Calculated properties

Pt2Al3 (space group P-3m1) | DFT (r2SCAN) | bulk modulus 169 GPa
rhombohedral ErSiO (space group R3̄m) | r²SCAN, quasi-harmonic to first order | thermal expansion along c at 300 K by r2SCAN 10.3 10⁻⁶/K
MnP-type RhAs | phonons alone in PBEsol, at 300 K | mean free path of electrons at 300 K 4.4 nm
orthorhombic Co₂TeSeBr₂ (space group Pmm2) | r²SCAN+rVV10 | shear modulus 24 GPa | Young's modulus 60 GPa